BaSrCa2Sb2O (space group I4mm), -3.6% biaxial strain in the (001) plane
functional: HSE06
remark: without LO-TO splitting
highest zone-center phonon: 325 cm⁻¹

Ca2PbSb2 (space group Immm)
functional: LDA
remark: without LO-TO splitting
highest zone-center phonon: 196 cm⁻¹